First-principles data

Experimentally, Nb2O5 (phase not stated) has an ionisation energy of 7.79 eV. We ran BLYP on the (010) surface of R-Nb2O5 (space group C2/m) (9.6 Å film) and found that its ionization energy is 5.99 eV. We ran PET-OMAD-S (machine-learned potential) on the L12 titanium trialuminide (111) surface (space group Pm3̄m) (4.6 Å thick film) and found that its γ_surf is 1.37 J/m2. We ran BEEF-vdW on Ga₃Cu₄PtY₂ (space group P4̄m2) and found that its density of states within about 0.4 eV of the Fermi energy is 0.530 states/eV per atom. We ran PBEsol on Hf₄Se (space group I4̄2d) (remark: without LO-TO splitting) and found that its highest Γ-point phonon frequency is 226 1/cm. We ran HSE06 on neutral V_Ga in AlGaBa₂ (space group R3m) (28-site supercell) and found that its density of states within about 0.4 eV of the Fermi energy is 0.726 states/eV per atom. When Ti₂Eu₂O₅ (space group P4/mmm) is calculated with PBEsol, the density of states within about 0.4 eV of the Fermi energy is 1.583 states/eV per atom, the DOS spin polarization near E_F is 81.78 % and the largest local spin magnetic moment μ_spin is 6.753 μ_B. We ran vdW-DF-cx on the TlHgKTe (110) surface (space group F4̄3m) (5.7 Å thick film) (remark: doubtful: the cells may differ in a second way, such as a distortion that only some of them made, so their differences needn't come from the stated change) and found that its ionization energy is 3.19 eV. When Cd₂OS (space group Cmc2₁) is calculated with HSE06, the average volume per atom is 19.1 Å³/atom. When SnHfSr₂Ba₂S₈ (space group Pm) is calculated with HSE06, the ΔH_f is -1.78 eV atom⁻¹. We ran SOGGA on neutral Ru_W (site 3 of 3) in RuW₅Ta₆ (space group Immm) (24-site supercell, all Δμ = 0 relative to the elemental phases) (remark: doubtful: it includes the strain energy of another functional's geometry) and found that its E_form is -0.67 eV. When P_Si (site 1 of 2) in Sn₃Ge₂Si (space group Pmm2) (1 out of 4) is calculated with HSE06, the energy of substitution is 0.25 eV. We ran PBEsol on a neutral Ir vacancy in Gd2Ir2O7 (space group Fd-3m) (44-atom cell) and found that its mean radial shift ⟨Δr⟩ of the defect's first neighbours (negative if inward) is 0.233 Å and its largest atomic shift in the host crystal is 0.283 Å. We ran BEEF-vdW on a neutral vanadium self-interstitial in Al₂VCl₈ (space group C2/c) (44-site supercell, all Δμ = 0 relative to the elemental phases) (remark: doubtful: it includes the strain energy of another functional's geometry) and found that its E_form is 4.01 eV. We ran PBEsol on BaLi₂SiSTeSe₂ (space group Cm) and found that its hole effective mass (harmonic mean over directions) is 0.650 mₑ, its polycrystalline shear modulus in the Voigt-Reuss-Hill approximation is 16.88 GPa, its modulus of elasticity (Hill average) is 43.57 GPa, its maximum phonon frequency at Γ (simulation cell) is 490.1 1/cm, its energy of mixing ΔE_mix (reference states: Li₂BaSiSSe₃ and Li₂BaSiSTe₃, both in space group Cm) is 6.324 meV per atom and its ν (Hill average) is 0.290. We ran PBEsol on the Zn₃Cd₂S₅ (100) surface (space group C2) (8.8 Å thick film) and found that its computed min. direct gap is 1.360 eV. When Al₂AuAg₇Sb (space group Cm) is calculated with r2SCAN, the average volume per atom is 17.7 Å³/atom. When Ca_Mg in Cu₃NiMg₂ (space group R3̄m) (1 out of 8) is calculated with r2SCAN, the length of lattice vector a is 4.896 Å, the unit-cell parameter c is 12.16 Å, the ⟨d_NN⟩ (dopant site, 16-fold coordination) is 2.974 Å and the per-atom volume change ΔV/V_0 is 2.313 %. We ran PBEsol on the SnCd₃K₂P₄ (010) surface (space group Cm) (6.4 Å thick film) and found that its computed band gap is 0.00 eV. We ran SG4 on Ga_Si in In₂Ag₂SiS₆ (space group Cc) (1 out of 4) (remark: doubtful: it includes the strain energy of another functional's geometry) and found that its energy of substitution is 1.37 eV. We ran BEEF-vdW on the (100) surface of BaMgAu2Ga (space group I-4m2) (8.9 Å film) (remark: doubtful: it includes the strain energy of another functional's geometry) and found that its γ_surf is 0.72 J/m2. When Zr3Ta3Ir2 (space group R32) is calculated with MS2 (remark: doubtful: it includes the strain energy of another functional's geometry), the ΔH_f is -0.39 eV atom⁻¹. We ran rVV10 on an ultrathin sheet of TiS₅ (space group Cmcm) (layer count 2) and found that its cleavage energy is 0.35 J/m2. When the (110) surface of Sc2ZrPd (space group P4/mmm) (4.6 Å film) is calculated with r2SCAN, the electron work function is 3.32 eV. When the MnTiSc₂Si₂ (001) surface (space group P4̄m2) (7.0 Å thick film) is calculated with PBEsol+SOC, the computed band gap is 0.00 eV.